Calculated properties

## monoclinic Fe$_2$Ni$_5$Pd$_2$ (space group C2/m)
r²SCAN results
slope of ln(magnetic moment) vs. ln(volume): 0.45
bulk modulus B: 198 GPa

## rhombohedral Y$_8$ZnTe$_4$Se$_3$ (space group R$\bar{3}$m)
r²SCAN+rVV10 results
interband contribution to ε$_2$ at 0.5 eV: 43
interband contribution to ε$_2$ at 0.75 eV: 25
interband contribution to ε$_2$ at 1 eV: 19
interband contribution to ε$_2$ at 1.25 eV: 16
interband contribution to ε$_2$ at 1.5 eV: 9.4
interband contribution to ε$_2$ at 2 eV: 5.6

## orthorhombic TaCuGaAl (space group Pmmm)
r²SCAN results
bulk modulus B$_0$: 159 GPa

## monoclinic Ca$_2$Ir$_2$Zn$_3$Sn (space group Cm)
r²SCAN results
bandwidth of hyperbolic dispersion: 0.00 eV
interband ε$_2$ averaged over 800–2500 nm: 36

## CaPt2Ga (space group R-3m)
r²SCAN results
closest Pt–Ga contact distance: 2.54 angstrom
closest Ca–Pt contact distance: 3.12 angstrom
closest Ca–Ga contact distance: 3.22 angstrom

## tetragonal Sr$_2$Ga$_3$Al$_4$Si (space group P$\bar{4}$m2)
r²SCAN results
V/N: 21.1 A^3/atom

## BaLaGaO4 (space group P21/m)
r²SCAN results
remark: elastically unstable
stiffness coefficient c$_{11}$: 125 GPa
stiffness coefficient c$_{12}$: 30.3 GPa
stiffness coefficient c$_{13}$: 52.3 GPa
stiffness coefficient c$_{22}$: 79.8 GPa
stiffness coefficient c$_{23}$: 34.3 GPa
stiffness coefficient c$_{33}$: 152 GPa

## Ba3Pd3Zn (space group Cmcm)
r²SCAN results
mean atoms-in-molecules (AIM) charge on Ba: 1.11 e
mean atoms-in-molecules (AIM) charge on Pd: -1.09 e
mean atoms-in-molecules (AIM) charge on Zn: -0.08 e